Calculated properties

| crystal | symmetry | system | method | carbon-13 contact hyperfine coupling [MHz] | b(¹³C) (where A∥ = a + 2b) [MHz] | integrated spin magnetization in the atom's Voronoi volume [electrons] | s-orbital spin population in the atom's PAW sphere [electrons] | local p-channel spin population (PAW-sphere projection) [electrons] |
|---|---|---|---|---|---|---|---|---|
| zinc-blende silicon carbide | - | B substitutional on Si paired with a C-on-Si antisite defect, 3C polytype, charge 0, spin 1/2, about Cs symmetry, nucleus: C with 4 C at 1.57 to 1.68 Å, part of the defect, 1.57 Å from the atom with the most spin | HSE06 | -23.8 | 0.69 | -0.009 | -0.004 | -0.015 |
| carbon | Fd-3m, #227 | Al on a lattice site paired with Mg on a lattice site, charge +1, spin 1, about C3v symmetry, nucleus: C with 4 C at 1.49 to 1.55 Å, 1.49 Å from the atom with the most spin, mean of 3 alike | HSE06 | -8.16 | 0.77 | -0.003 | -0.002 | -0.007 |